DFT results

crystal  symmetry  system  functional  remark  result
Al  Fm-3m  V on Al's site at the 1/2⟨110⟩ edge dislocation, Burgers vector 1/2⟨110⟩, line along ⟨112⟩, glide plane (111), one defect per 9.8 Å of line  PBEsol  -  distance from V to its nearest atom (in the bulk) 2.76 Å; Löwdin charge of V (in the bulk) 0.47 e
titanium  No. 194  substitutional V on the Ti site at a prismatic ⟨a⟩ edge dislocation, Burgers vector 1/3⟨11-20⟩, line along [0001], glide plane (1-100), one defect per 9.2 Å of line  PBEsol  -  distance from V to its nearest atom (at the core) 2.57 Å; Löwdin charge of V (at the core) 0.07 e; distance of its best site from the core's centre 3.0 Å; excess Voronoi volume of its best site in the clean core -4.4 %
silicon  No. 227  V substituting for Si at the Lomer dislocation, Burgers vector 1/2⟨110⟩, line along ⟨110⟩, glide plane (001), core structure: 5/7 ring, one defect per 15.4 Å of line  r²SCAN  the crystal between the cell's cores is strongly sheared  distance from V to its nearest atom (in the bulk, charge -1) 2.43 Å; Löwdin charge of V (in the bulk, charge -1) 0.72 e; Hirshfeld moment of V (in the bulk, charge -1) 1.90 μB
copper  No. 225  substitutional V (Cu site) at the 1/2⟨110⟩ dislocation of 60° character, Burgers vector 1/2⟨110⟩, line along ⟨110⟩, glide plane (111), one defect per 7.6 Å of line  PBEsol  -  distance from V to its nearest atom (at the core) 2.48 Å; Löwdin charge of V (at the core) -0.05 e; Hirshfeld moment of V (at the core) 1.62 μB; distance of its best site from the core's centre 3.5 Å; excess Voronoi volume of its best site in the clean core 5.9 %